HSE06 run on w-aluminum nitride, V_N–Si_Al, charge -3, spin 1/2, about Cs symmetry, nucleus: Al with 4 N at 1.83 to 2.03 Å, 2.77 Å from the atom with the most spin (remark: the sign means little, as η is near 1) finished: quadrupole coupling eQVzz/h of ²⁷Al = 9.29 MHz, field-gradient asymmetry η = 0.98